First-principles data

r2SCAN gives Pb at the Σ9 (221)[1-10] symmetric tilt grain boundary in fcc Cu (substituting for Cu 3.4 Å from the boundary plane, one solute atom per 0.77 nm²) (remark: this method missed its lab check) a segregation energy from a substitutional site in bulk Cu (negative if bound) of -0.10 eV.